DFT results

r²SCAN predicts that the (11-2) surface of Ti4NbOs (space group C2/m) has a surface energy γ of 2.22 J/m^2.
r²SCAN predicts that the monoclinic Ir2Rh5Ta4Hf2Sb7(421) surface (space group C2, monoclinic) (remark: may be polar) has a surface energy γ of 1.72 J/m^2.
r²SCAN predicts that the (10-14) surface of Sc3AlO6 (space group R3) has a surface energy γ of 1.69 J/m^2.
r²SCAN+rVV10 gives the monoclinic PdRbCsGe2(001) surface (space group C2, monoclinic) a surface energy γ of 0.37 J/m^2.